| Crystal | Symmetry | Functional | Remark | Magnetic moment per atom [Bohr magnetons per atom] |
|---|---|---|---|---|
| AsTeSe | P21/c, monoclinic | HSE06+D3 | - | 0.00 |
| MgP4 | P21/c, monoclinic | r2SCAN+rVV10 | - | 0.00 |
| wolframite-type MoMnO4 | - | r2SCAN+U+rVV10 | - | 0.00 |
| ZnCdTe2 | I-42d, tetragonal | HSEsol | - | 0.00 |
| Mg6Ca6Ba | R3m, rhombohedral | r²SCAN | - | 0.00 |
| ReTa3 | Fm-3m, cubic | r²SCAN | - | 0.00 |
| Li5F2 | R-3m | r2SCAN+rVV10 | - | 0.00 |
| Pt7Sb | Fm-3m, cubic | r²SCAN | - | 0.00 |
| BiAsTeSe2 | R3m, rhombohedral | r2SCAN+rVV10 | - | 0.00 |
| Dy2O2(SO4) | C2/c | r2SCAN+rVV10 | 4f moments left out | 0.00 |
| SrSi7P10 | P1, triclinic | r²SCAN | - | 0.00 |
| AlInLi2Se4 | I-4, tetragonal | r2SCAN+rVV10 | - | 0.00 |